{"formula": "near-interface oxygen interstitial in a-HfO₂/ML-WSe₂", "case": "0.2 Å into the monolayer WSe2 from interface 1, bonded to 1 Hf + 1 Se at charge 0, bonded to 3 Hf at charge -2", "xc": "HSE06+D3(BJ)", "remark": "one site in one model; a metastable level; this method missed its lab check; includes rebonding", "unrelaxed -1 → 0 transition level above the valence band of monolayer WSe₂ [eV]": 0.24, "relaxation energy after the vertical transition from charge -1 to 0 [eV]": 0.91, "offset ΔQ of the potential energy minima in the configuration coordinate diagram, 0/-1 [amu^½ Å]": 7.0}